## alpha-quartz SiO$_2$ (No. 154), nearest-neighbor F$_\text{O}$–C$_\text{Si}$ pair, charge state +1
r²SCAN results
net Bader charge of one oxygen atom located 1.7 Å from the centre of the defect: -1.38 e
O Bader charge (mean of 2 atoms, 1.8 Å from defect centre): -1.35 e
net Bader charge of one silicon atom located 2.7 Å from the centre of the defect: 3.24 e
net Bader charge of one silicon atom located 3.0 Å from the centre of the defect: 3.24 e
O Bader charge (mean of 2 atoms, 3.2 Å from defect centre): -1.60 e
net Bader charge of one silicon atom located 3.2 Å from the centre of the defect: 3.23 e